DFT results

Formula; Case; Method; Remark; Result
amorphous SiO₂ with 4.1 OH per 100 Å² of surface; "reaction O-H* + CoCp2 → O-Co(C5H5)* + CpH (CoCp2 = bis(cyclopentadienyl)cobalt) at a full inhibitor layer of bis(dimethylamino)dimethylsilane (bound by SiMe2(NMe2)2 + H* → SiC4H12N* + C2H7N; 2.1 per nm²), 1.45 nm² cell, gas at 10 Pa"; transition-state theory on rev-vdW-DF2//r2SCAN+rVV10; "not checked against measurements; one patch of a glass that a learned potential made; the slab has a lower form; with estimated vibrations"; "log10 of the net rate per site in s⁻¹, ignoring competing reactions (150 °C) -25.1; log10 of the net rate per site in s⁻¹, ignoring competing reactions (250 °C) -20.5; log10 of the net rate per site in s⁻¹, ignoring competing reactions (350 °C) -17.4"
bare Ru(0001); reaction SiH3(NiPr2) → SiH3* + NiPr2* (SiH3(NiPr2) = (diisopropylamino)silane), 1.01 nm² cell, gas at 10 Pa; transition-state theory on optB88-vdW//r2SCAN+rVV10; "r2SCAN+rVV10 missed its lab check on sticking probabilities; a lower, reacted state exists; other bonds change too; with estimated vibrations"; "log10 of the net rate per site in s⁻¹, ignoring competing reactions (150 °C) 4.3; log10 of the net rate per site in s⁻¹, ignoring competing reactions (250 °C) 4.3; log10 of the net rate per site in s⁻¹, ignoring competing reactions (350 °C) 4.3; log10 of the net rate per site in s⁻¹, ignoring competing reactions (450 °C) 4.2"
Si-H/NH-terminated β-Si₃N₄(0001) (6.0 and 6.0 nm⁻², respectively); reaction Si-H* + HfCl4 → Si-HfCl3* + HCl, 1.50 nm² cell, gas at 10 Pa; transition-state theory on r2SCAN+rVV10; "this method missed its lab check on sticking probabilities; with estimated vibrations"; "log10 of the net rate per site in s⁻¹, ignoring competing reactions (150 °C) -21.9; log10 of the net rate per site in s⁻¹, ignoring competing reactions (250 °C) -17.9; log10 of the net rate per site in s⁻¹, ignoring competing reactions (350 °C) -15.2; log10 of the net rate per site in s⁻¹, ignoring competing reactions (450 °C) -13.2"
amorphous Al2O3 with 7.2 OH per nm²; "reaction Mo(CO)6 → Mo(CO)5* + CO at a full inhibitor layer of methanethiol (bound by MeSH + OH* → CH3S* + H2O; 4.5 per nm²), 1.11 nm² cell, gas at 10 Pa"; transition-state theory on HSE06-D3(BJ)//r2SCAN+rVV10; "not checked against measurements; from a constrained structure, not a true saddle; one patch of a glass that a learned potential made; the slab has a lower form; with estimated vibrations"; "log10 of the net rate per site in s⁻¹, ignoring competing reactions (150 °C) -26.4; log10 of the net rate per site in s⁻¹, ignoring competing reactions (250 °C) -21.3; log10 of the net rate per site in s⁻¹, ignoring competing reactions (350 °C) -17.8"